LuNbO4 (space group P2/c)
functional: r2SCAN shifted to the HSE06 gap
n_∞: 2.14
high-frequency dielectric constant ε_∞: 4.59
index of refraction at 589 nm: 2.19
long-wavelength birefringence: 0.123
589 nm birefringence: 0.135
Abbe value: 36

C18H28Br2O2 (space group P-1)
functional: r2SCAN+rVV10 shifted to the HSE06 gap
n_∞: 1.69
high-frequency dielectric constant ε_∞: 2.86
index of refraction at 589 nm: 1.72
long-wavelength birefringence: 0.227
589 nm birefringence: 0.261
Abbe value: 29